Relaxed structures from a DFT study of the step O-H* + SiMe3(NMe2) → O-SiMe3* + HNMe2 on hydroxylated bixbyite Y2O3(111), with 3.1 bridging OH per nm²

They can include metastable forms, forms that only their symmetry keeps from distorting, and reference structures, such as a clean host or a free molecule. Many lattices were held, and may come from another functional. Learned potentials proposed many of the starting structures, and made any amorphous part.

A slab (3 C, 20 H, 78 O, 1 Si and 48 Y atoms), relaxed in r2SCAN+rVV10 with the first 49 atoms held:
150
Lattice="14.9658 0 0 -7.4829 12.9608 0 0 0 23" pbc="T T F"
H -1.825 3.313 4.752
H 5.525 9.718 4.751
H -3.696 12.884 4.75
H 0.259 6.599 4.903
H -1.896 9.438 4.902
H 1.63 9.884 4.905
O -1.912 3.443 5.699
O 5.454 9.578 5.698
O -3.539 12.894 5.697
O 0.044 6.606 5.839
O -1.782 9.615 5.839
O 1.737 9.692 5.84
O 3.625 6.319 6.323
O -3.821 6.657 6.323
O 0.195 12.936 6.323
O 10.947 0.073 6.521
O 9.253 3.142 6.521
O 2.074 3.438 6.52
O 5.58 3.372 6.522
O 7.615 6.438 6.522
O 9.425 9.44 6.52
Y -1.958 5.546 6.835
Y 3.656 8.487 6.836
Y -1.699 11.879 6.835
Y 7.326 2.067 6.912
Y 9.509 5.306 6.912
Y 5.612 5.577 6.912
Y 3.739 2.058 6.989
Y 11.31 2.204 6.99
Y 7.398 8.688 6.99
Y -0.001 8.637 7.112
Y 1.765 5.472 7.176
Y -3.624 8.691 7.176
Y 1.857 11.748 7.177
Y 0.221 2.395 7.253
Y -5.519 11.567 7.255
Y 5.295 11.95 7.254
O 1.839 0.818 7.525
O 13.334 1.179 7.525
O 7.274 10.954 7.526
O 5.481 0.798 7.837
O 11.531 4.343 7.836
O 5.435 7.81 7.837
O -0.264 4.528 7.868
O 3.69 10.464 7.868
O -3.429 10.92 7.868
O -1.657 7.545 8.051
O 1.773 7.75 8.052
O -0.12 10.617 8.052
O 7.572 2.315 9.06
O 5.698 5.24 9.06
O 9.169 5.393 9.059
O 11.025 1.926 9.23
O 3.639 2.445 9.232
O 7.78 8.58 9.229
O 2.042 5.157 9.398
O -4.04 8.607 9.398
O 1.995 12.152 9.395
O 0.229 2.147 9.487
O -5.735 11.683 9.489
O 5.508 12.081 9.488
Y 2.101 0.945 9.867
Y 5.616 1.342 9.942
Y 13.094 1.341 9.866
Y 10.991 4.187 9.94
Y 5.834 7.42 9.942
Y 7.254 10.662 9.867
Y 0.003 4.321 10.078
Y 7.479 4.316 10.116
Y -3.741 10.79 10.081
Y 3.738 10.8 10.078
Y 9.131 1.217 10.242
Y 3.969 4.441 10.245
Y 9.339 7.293 10.236
Y 1.873 7.295 10.291
Y -2.107 7.685 10.289
Y 0.232 10.94 10.283
O -0.23 6.487 10.667
O 1.979 9.519 10.663
O -1.743 9.907 10.656
O 4.026 0.021 10.766
O 12.928 3.47 10.764
O 5.493 9.457 10.765
O 7.187 0.065 10.941
O 11.314 6.186 10.939
O 3.94 6.704 10.946
O 7.381 6.328 11.148
O 5.783 3.227 11.152
O 9.273 3.393 11.15
O 13.186 0.864 12.108
O 1.644 1.103 12.108
O 7.624 10.976 12.106
O 9.538 0.83 12.343
O 0.271 4.12 12.287
O 3.432 4.285 12.346
O 9.464 7.83 12.334
O -4.034 10.653 12.299
O 3.779 11.134 12.287
O 1.632 7.467 12.615
O -1.853 7.81 12.622
O 0.208 10.659 12.597
Y -0.212 6.239 12.907
Y 2.182 9.662 12.908
Y -1.939 10.025 12.894
Y -1.761 3.153 12.974
Y 5.629 9.853 12.975
Y -3.867 12.901 12.978
Y 7.485 12.953 13.048
Y 3.648 6.43 13.185
Y -3.756 6.569 13.171
Y 0.092 12.915 13.179
Y 11.321 0.143 13.334
Y 1.948 3.081 13.334
Y 9.357 3.052 13.305
Y 5.448 3.328 13.306
Y 7.635 6.571 13.303
Y 9.182 9.715 13.331
O -2.07 5.194 13.632
O 4.013 8.57 13.633
O -1.941 12.157 13.634
O 7.349 2.195 13.688
O 9.384 5.261 13.688
O 5.702 5.497 13.69
O 3.808 1.966 13.862
O 11.356 2.311 13.862
O 7.282 8.671 13.863
O -0.049 2.029 14.324
O 5.747 11.897 14.325
O -5.695 11.975 14.322
O 1.871 5.215 14.459
O -3.983 8.668 14.506
O 2.024 11.975 14.456
H -0.921 8.787 15.223
H -0.279 2.037 15.257
H 5.856 11.69 15.258
H -5.59 12.145 15.263
H 1.787 5.342 15.408
H 1.95 11.831 15.403
H -1.539 10.444 15.542
C -1.559 9.396 15.881
H -2.643 6.297 16.034
Si -3.315 8.703 15.989
C -3.225 6.968 16.682
H 10.74 6.533 16.78
H -4.214 10.864 16.793
H -1.076 9.389 16.863
H -5.349 9.544 17.143
C -4.29 9.823 17.128
H -2.758 6.948 17.673
H -3.925 9.787 18.16

A slab (3 C, 20 H, 78 O, 1 Si and 48 Y atoms), relaxed in rev-vdW-DF2 with the first 49 atoms held:
150
Lattice="14.9658 0 0 -7.4829 12.9608 0 0 0 23" pbc="T T F"
H -1.825 3.313 4.752
H 5.525 9.718 4.751
H -3.696 12.884 4.75
H 0.259 6.599 4.903
H -1.896 9.438 4.902
H 1.63 9.884 4.905
O -1.912 3.443 5.699
O 5.454 9.578 5.698
O -3.539 12.894 5.697
O 0.044 6.606 5.839
O -1.782 9.615 5.839
O 1.737 9.692 5.84
O 3.625 6.319 6.323
O -3.821 6.657 6.323
O 0.195 12.936 6.323
O 10.947 0.073 6.521
O 9.253 3.142 6.521
O 2.074 3.438 6.52
O 5.58 3.372 6.522
O 7.615 6.438 6.522
O 9.425 9.44 6.52
Y -1.958 5.546 6.835
Y 3.656 8.487 6.836
Y -1.699 11.879 6.835
Y 7.326 2.067 6.912
Y 9.509 5.306 6.912
Y 5.612 5.577 6.912
Y 3.739 2.058 6.989
Y 11.31 2.204 6.99
Y 7.398 8.688 6.99
Y -0.001 8.637 7.112
Y 1.765 5.472 7.176
Y -3.624 8.691 7.176
Y 1.857 11.748 7.177
Y 0.221 2.395 7.253
Y -5.519 11.567 7.255
Y 5.295 11.95 7.254
O 1.839 0.818 7.525
O 13.334 1.179 7.525
O 7.274 10.954 7.526
O 5.481 0.798 7.837
O 11.531 4.343 7.836
O 5.435 7.81 7.837
O -0.264 4.528 7.868
O 3.69 10.464 7.868
O -3.429 10.92 7.868
O -1.657 7.545 8.051
O 1.773 7.75 8.052
O -0.12 10.617 8.052
O 7.574 2.315 9.064
O 5.697 5.238 9.064
O 9.168 5.395 9.063
O 11.026 1.926 9.233
O 3.639 2.444 9.234
O 7.78 8.58 9.232
O 2.043 5.155 9.401
O -4.041 8.607 9.4
O 1.996 12.153 9.398
O 0.228 2.147 9.491
O -5.735 11.684 9.493
O 5.509 12.08 9.491
Y 2.101 0.945 9.874
Y 5.616 1.341 9.946
Y 13.094 1.341 9.873
Y 10.992 4.188 9.944
Y 5.833 7.42 9.946
Y 7.255 10.662 9.874
Y 0.003 4.321 10.083
Y 7.479 4.316 10.123
Y -3.741 10.79 10.086
Y 3.739 10.8 10.083
Y 9.339 7.294 10.245
Y 9.132 1.217 10.251
Y 3.968 4.441 10.254
Y 1.874 7.294 10.296
Y -2.107 7.685 10.295
Y 0.233 10.941 10.288
O -0.23 6.488 10.674
O 1.979 9.519 10.669
O -1.743 9.907 10.661
O 4.028 0.02 10.777
O 12.928 3.471 10.775
O 5.492 9.456 10.776
O 7.187 0.066 10.951
O 11.315 6.186 10.95
O 3.941 6.704 10.957
O 5.785 3.225 11.163
O 9.275 3.396 11.162
O 7.377 6.329 11.16
O 13.184 0.86 12.118
O 1.642 1.107 12.118
O 7.63 10.976 12.117
O 0.273 4.121 12.296
O 9.465 7.834 12.343
O -4.033 10.65 12.307
O 3.778 11.135 12.295
O 9.542 0.829 12.352
O 3.429 4.284 12.355
O 1.632 7.468 12.623
O -1.851 7.81 12.631
O 0.208 10.66 12.604
Y -0.212 6.24 12.918
Y 2.182 9.662 12.917
Y -1.938 10.025 12.902
Y -1.761 3.154 12.988
Y 5.63 9.853 12.989
Y -3.866 12.901 12.991
Y 7.486 12.953 13.064
Y 3.646 6.43 13.2
Y -3.755 6.573 13.187
Y 0.093 12.914 13.194
Y 9.358 3.054 13.319
Y 5.449 3.327 13.32
Y 7.633 6.571 13.318
Y 11.321 0.143 13.354
Y 1.948 3.081 13.354
Y 9.186 9.713 13.354
O 7.352 2.194 13.705
O -2.07 5.195 13.653
O 9.383 5.265 13.705
O 5.7 5.495 13.707
O 4.013 8.57 13.653
O -1.941 12.156 13.655
O 3.808 1.966 13.882
O 11.356 2.311 13.883
O 7.284 8.671 13.885
O -0.052 2.032 14.346
O 5.747 11.893 14.347
O -5.69 11.977 14.344
O 1.872 5.218 14.483
O -3.984 8.66 14.538
O 2.021 11.975 14.479
H -0.285 2.042 15.289
H -0.909 8.779 15.275
H 5.855 11.684 15.29
H -5.579 12.149 15.294
H 1.79 5.345 15.443
H 1.946 11.833 15.437
H -1.537 10.447 15.586
C -1.554 9.394 15.934
Si -3.318 8.696 16.04
H -2.642 6.277 16.091
C -3.228 6.954 16.742
H 10.73 6.516 16.845
H -4.24 10.87 16.84
H -1.069 9.392 16.926
H -5.368 9.529 17.206
C -4.304 9.822 17.182
H -2.756 6.942 17.74
H -3.926 9.792 18.218

A slab (3 C, 20 H, 78 O, 1 Si and 48 Y atoms), relaxed in PBEsol with the first 49 atoms held:
150
Lattice="14.9658 0 0 -7.4829 12.9608 0 0 0 23" pbc="T T F"
H -1.825 3.313 4.752
H 5.525 9.718 4.751
H -3.696 12.884 4.75
H 0.259 6.599 4.903
H -1.896 9.438 4.902
H 1.63 9.884 4.905
O -1.912 3.443 5.699
O 5.454 9.578 5.698
O -3.539 12.894 5.697
O 0.044 6.606 5.839
O -1.782 9.615 5.839
O 1.737 9.692 5.84
O 3.625 6.319 6.323
O -3.821 6.657 6.323
O 0.195 12.936 6.323
O 10.947 0.073 6.521
O 9.253 3.142 6.521
O 2.074 3.438 6.52
O 5.58 3.372 6.522
O 7.615 6.438 6.522
O 9.425 9.44 6.52
Y -1.958 5.546 6.835
Y 3.656 8.487 6.836
Y -1.699 11.879 6.835
Y 7.326 2.067 6.912
Y 9.509 5.306 6.912
Y 5.612 5.577 6.912
Y 3.739 2.058 6.989
Y 11.31 2.204 6.99
Y 7.398 8.688 6.99
Y -0.001 8.637 7.112
Y 1.765 5.472 7.176
Y -3.624 8.691 7.176
Y 1.857 11.748 7.177
Y 0.221 2.395 7.253
Y -5.519 11.567 7.255
Y 5.295 11.95 7.254
O 1.839 0.818 7.525
O 13.334 1.179 7.525
O 7.274 10.954 7.526
O 5.481 0.798 7.837
O 11.531 4.343 7.836
O 5.435 7.81 7.837
O -0.264 4.528 7.868
O 3.69 10.464 7.868
O -3.429 10.92 7.868
O -1.657 7.545 8.051
O 1.773 7.75 8.052
O -0.12 10.617 8.052
O 7.561 2.312 9.046
O 5.698 5.249 9.047
O 9.176 5.386 9.045
O 11.033 1.932 9.212
O 3.64 2.434 9.214
O 7.771 8.583 9.211
O 2.034 5.159 9.383
O -4.036 8.612 9.383
O 1.998 12.147 9.378
O 0.23 2.152 9.467
O -5.731 11.679 9.469
O 5.505 12.08 9.467
Y 2.104 0.94 9.843
Y 13.096 1.347 9.842
Y 7.248 10.661 9.843
Y 5.613 1.339 9.926
Y 10.993 4.188 9.924
Y 5.832 7.422 9.926
Y 0.002 4.319 10.061
Y 7.478 4.316 10.083
Y -3.745 10.788 10.068
Y 3.741 10.803 10.059
Y 9.129 1.221 10.203
Y 3.97 4.442 10.208
Y 9.338 7.289 10.198
Y 1.869 7.283 10.274
Y -2.12 7.694 10.275
Y 0.247 10.947 10.261
O -0.243 6.487 10.648
O 1.986 9.514 10.638
O -1.737 9.917 10.628
O 4.018 0.013 10.741
O 12.935 3.467 10.737
O 5.491 9.465 10.735
O 7.2 0.066 10.903
O 11.308 6.196 10.906
O 3.932 6.695 10.91
O 5.778 3.233 11.101
O 9.269 3.386 11.098
O 7.386 6.328 11.097
O 13.187 0.866 12.072
O 1.643 1.102 12.073
O 7.621 10.977 12.072
O 9.542 0.844 12.288
O 0.267 4.138 12.267
O 3.439 4.277 12.293
O 9.451 7.826 12.278
O -4.015 10.636 12.289
O 3.767 11.127 12.264
O 1.627 7.455 12.579
O -1.874 7.827 12.599
O 0.229 10.672 12.558
Y 2.191 9.64 12.85
Y -1.904 10.053 12.834
Y -1.758 3.158 12.936
Y -0.238 6.247 12.855
Y 5.624 9.856 12.933
Y -3.868 12.895 12.94
Y 7.484 12.953 13.003
Y 3.652 6.418 13.138
Y -3.78 6.57 13.133
Y 0.104 12.933 13.131
Y 9.354 3.051 13.241
Y 5.445 3.331 13.243
Y 7.633 6.567 13.24
Y 11.316 0.158 13.282
Y 1.961 3.079 13.282
Y 9.169 9.694 13.289
O 7.351 2.203 13.616
O -2.085 5.2 13.573
O 9.372 5.256 13.611
O 5.703 5.491 13.619
O 4.013 8.559 13.569
O -1.928 12.174 13.569
O 3.814 1.966 13.793
O 11.351 2.319 13.793
O 7.27 8.66 13.787
O -0.045 2.034 14.261
O 5.74 11.902 14.263
O -5.697 11.971 14.26
O 1.959 5.184 14.421
O 2.011 12.076 14.419
O -4.145 8.552 14.534
H -0.264 2.044 15.207
H -1.058 8.888 15.196
H 5.839 11.704 15.209
H -5.592 12.128 15.213
H 1.869 5.316 15.378
H 1.934 11.924 15.375
H -1.801 10.529 15.453
C -1.735 9.488 15.839
H -2.607 6.285 16.014
Si -3.428 8.654 16.004
C -3.172 6.936 16.711
H -1.233 9.562 16.82
H -4.501 10.744 16.84
H 10.824 6.442 16.903
C -4.452 9.696 17.185
H 9.483 9.309 17.264
H -2.616 6.965 17.664
H -4.019 9.708 18.201
